First-principles data

crystal  system  method  remark  energy of dissociation at 0 K [eV]
gas-phase dissociation AsH2(SMe)⁻ → AsH2 + SMe⁻  -  ωB97M-V//ωB97X-D3(BJ)  not checked against measurements  0.69
gas-phase dissociation Ir(MeCp)(cod)⁻ → Ir(cod) + MeCp⁻  cod: 1,5-cyclooctadiene  ωB97M-V//ωB97X-D3(BJ)  not checked against measurements; the ion is at best metastable  2.67
the gas-phase dissociation Ti(NMe2)⁺ → Ti⁺ + NMe2  -  ωB97M-V//ωB97X-D3(BJ)  not checked against measurements; unsure, as CCSD(T) disagrees  3.48
gas-phase dissociation Se(NH2)(NEtMe)⁻ (in loosely held pieces) → Se(NEtMe)⁻ + NH2  -  ωB97M-V//ωB97X-D3(BJ)  not checked against measurements; the ion is at best metastable  0.66
dissociation of PtI3⁻ into PtI2⁻ and I in the gas phase  -  ωB97M-V//ωB97X-D3(BJ)  not checked against measurements; includes a large, rough spin-orbit shift  1.53
gas-phase dissociation guan⁻ → (CH3)2CHNC(N(CH3)2)NC(CH3)2 + H⁻  parent molecule: the neutral radical of the N,N'-diisopropyl-2-dimethylamidoguanidinato ligand  ωB97M-V//ωB97X-D3(BJ)  not checked against measurements  2.36
gas-phase dissociation HfMe(NMe2)2⁺ → Hf(NMe2)2 + CH3⁺  -  ωB97M-V//ωB97X-D3(BJ)  not checked against measurements  7.10
gas-phase dissociation Ru(EtCp)Et(CO)⁻ (rearranged) → Ru(EtCp)(CO)⁻ + C2H5  -  ωB97M-V//ωB97X-D3(BJ)  not checked against measurements  2.55
dissociation of RhFCl⁻ into RhCl⁻ and F in the gas phase  -  ωB97M-V//ωB97X-D3(BJ)  not checked against measurements; spin-contaminated  5.35
gas-phase dissociation MoMe6⁻ → MoMe5⁻ + CH3  -  ωB97M-V//ωB97X-D3(BJ)  not checked against measurements  1.62
dissociation of IF6⁻ into IF5⁻ and F in the gas phase  -  ωB97M-V//ωB97X-D3(BJ)  not checked against measurements  3.70
the gas-phase dissociation MoCl2(NMe2)⁺ → MoCl2 + NMe2⁺  -  ωB97M-V//ωB97X-D3(BJ)  not checked against measurements; a ground state's spin is unsure; the ion is taken intact, though it has a lower isomer  4.41
the gas-phase dissociation Ru(C2Me2)(CO)3⁺ → Ru(CO)3 + MeC≡CMe⁺  C2Me2: 2-butyne  ωB97M-V//ωB97X-D3(BJ)  not checked against measurements; far from the other functionals  4.02
loss of NSi2H6 from gas-phase GeCl3(NSi2H6)⁺ to form GeCl3⁺  -  ωB97M-V//ωB97X-D3(BJ)  not checked against measurements  2.84
gas-phase dissociation InCl(NEtMe)⁺ (rearranged) → In(NEtMe)⁺ + Cl  -  ωB97M-V//ωB97X-D3(BJ)  not checked against measurements; the ion is at best metastable  2.26
dissociation of TaO2Cl⁻ into TaO2⁻ and Cl in the gas phase  -  ωB97M-V//ωB97X-D3(BJ)  not checked against measurements  5.12
gas-phase dissociation BH(OiPr)⁺ → BH⁺ + OiPr  -  ωB97M-V//ωB97X-D3(BJ)  not checked against measurements  8.97
the gas-phase dissociation NiCl2(PH3)⁺ → NiCl(PH3) + Cl⁺  -  ωB97M-V//ωB97X-D3(BJ)  not checked against measurements; the double hybrid and the other functionals disagree  6.56
gas-phase dissociation GaMe2Br⁻ → GaMe2⁻ + Br  -  ωB97M-V//ωB97X-D3(BJ)  not checked against measurements  3.57
gas-phase dissociation Ta(NMe2)2⁻ → Ta(NMe2) + NMe2⁻  -  ωB97M-V//ωB97X-D3(BJ)  not checked against measurements  3.50
dissociation of TiFCl2⁻ into TiFCl⁻ and Cl in the gas phase  -  ωB97M-V//ωB97X-D3(BJ)  not checked against measurements; a ground state's spin is unsure  5.22
the gas-phase dissociation WHF⁺ → WF + H⁺  -  ωB97M-V//ωB97X-D3(BJ)  not checked against measurements  8.32
the gas-phase dissociation AuCl2⁻ → AuCl⁻ + Cl  -  ωB97M-V//ωB97X-D3(BJ)  not checked against measurements  4.88
gas-phase dissociation ClNO2⁻ (much stretched) → NO2 + Cl⁻  -  ωB97M-V//ωB97X-D3(BJ)  not checked against measurements  0.43
gas-phase dissociation TaEtCl2⁺ (rearranged) → TaEtCl⁺ (rearranged) + Cl  -  ωB97M-V//ωB97X-D3(BJ)  not checked against measurements  5.04
gas-phase dissociation InMe(NHtBu)⁺ → In(NHtBu) + CH3⁺  -  ωB97M-V//ωB97X-D3(BJ)  not checked against measurements  4.73
dissociation of CHClBr⁻ into CHBr⁻ and Cl in the gas phase  -  ωB97M-V//ωB97X-D3(BJ)  not checked against measurements  3.76
gas-phase dissociation Ir(acac)2⁺ → Ir(acac)⁺ + acac  acac: acetylacetonato  ωB97M-V//ωB97X-D3(BJ)  not checked against measurements  4.93
gas-phase dissociation ZnMe(NHtBu)⁻ → ZnMe⁻ + NHtBu  -  ωB97M-V//ωB97X-D3(BJ)  not checked against measurements; the ion is at best metastable  2.18
reaction NbOBr2⁺(g) → NbOBr(g) + Br⁺(g)  -  ωB97M-V//ωB97X-D3(BJ)  not checked against measurements  7.17
gas-phase dissociation i-C3F7I⁻ → CF3CFI + CF3⁻  parent molecule: heptafluoro-2-iodopropane  ωB97M-V//ωB97X-D3(BJ)  not checked against measurements  3.76
gas-phase dissociation CF3O⁺ (much stretched) → CF3 + O⁺  parent molecule: trifluoromethoxy radical  ωB97M-V//ωB97X-D3(BJ)  not checked against measurements; unsure, as CCSD(T) disagrees; DFT may falsely share the charge between the ion's pieces  5.30